Calculated properties

| Compound | Symmetry | System | Method | Remark | Result |
|---|---|---|---|---|---|
| [MoO2(C6H5O3)(OH)(H2O)] (solvent: water) | - | octahedral, singlet, ligand bound by 1 carbonyl O and 1 phenolic O; ligand, in any protonation state: maltolate | ωB97M-V/SMD//B3LYP-D4 with 12 explicit outer waters | - | net IAO charge on the outer-sphere waters 0.09 e |
| amorphous InGaZnO4 of low density (4.75 g/cm³) | - | Ga atom (bonded to 4 O; 3.33 Å from the defect) at an O vacancy (charge +2; the missing O was bonded to 1 In, 1 Ga and 1 Zn; nearest metals Zn at 2.0 Å, In at 2.3 Å, Ga at 2.9 Å, Zn at 3.2 Å and Ga at 3.3 Å) | LAK on r²SCAN geometries | such values missed their lab check; a learned potential made the glass | gallium-71 quadrupolar coupling C_Q 13.6 MHz |
| HZO | #7 | hydrogen at an interstitial site neighboring a silicon dopant on a hafnium site, atomically ordered alloy, global-minimum geometry for each charge state q | r2SCAN | not checked against measurements | relaxation volume (charge state +1, electron reservoir at the VBM) -1.2 Å3; relaxation volume for q = +1, EF at the CBM 0.9 Å3; linear strain dependence of the formation energy under in-plane biaxial tension on (001), defect charge +1, Fermi level pinned at the valence band edge -1 meV/%; dE^f/dε under [100] uniaxial tension, charge state +1, EF = EV -106 meV/% |
| beta-Si3N4 | P63/m | As on N's site, on the N site with 3 Si neighbours at a mean 1.74 Å, net spin 1 μB at charge +1 and 0 μB at charge 0, in a metastable form at charge +1 | r²SCAN + one-dimensional multiphonon theory with HSE06 coupling | one charge is never the lowest (negative U); from an extrapolated curve; such values missed their lab check badly, and real capture can be far faster | direct multiphonon-emission cross section for valence-band hole capture at 300 K, q = 0 1.5e-17 cm² |
| SiH2Cl2* → SiH2Cl* + Cl* on the Si-terminated tetragonal WSi2(112) surface | - | - | optB88-vdW//rev-vdW-DF2 | the same calculation in rev-vdW-DF2 missed its lab check | forward barrier Ea,fwd, referenced to the adsorbed reactant 0.49 eV; transition-state energy referenced to the vapor-phase reactant 0.03 eV |
| gas-phase dissociation AlMe(NEt2) → AlMe + NEt2 | - | - | CCSD(T)//ωB97X-D3(BJ) | not checked against measurements | bond strength (BDE, 0 K) 2.36 eV |
| gaseous Ru(C2Me2)(CO)3 | - | name: (2-butyne)tricarbonylruthenium | ωB97M-V//ωB97X-D3(BJ) | - | Ru 4d AO contribution to the excess-electron MO (optimized anion) 41 %; C 2p AO contribution to the excess-electron MO (optimized anion) 28 %; C 2s AO contribution to the excess-electron MO (optimized anion) 12 %; O 2p AO contribution to the excess-electron MO (optimized anion) 8 %; fraction of the relaxed anion's excess-electron orbital outside the occupied free-atom shells 8 %; r_rms of the extra electron's orbital in the relaxed anion 1.9 Å |
| the second transition state in the aqueous cleavage of the Si-Si bond of SiH2(SiH3)-SiH3 (a cluster model of silicon) by NH2O⁻ | - | 3 further explicit waters, etchant at 1 mol/L, associative path; at this point: Si-Si breaks | B3LYP-D4/C-PCM | - | d(Si–Si) for the bond to the leaving group 3.601 Å; imaginary frequency magnitude 98 cm^-1 |